First-principles data

According to r2SCAN+rVV10, triclinic S₄I₂O₁₅ (P1) has an E_above_hull of 0.0 meV atom⁻¹, an E_coh of 3.77 eV per atom, a mass density of 3.48 g/cc and a formation energy per atom including spin-orbit coupling of -1.008 eV per atom.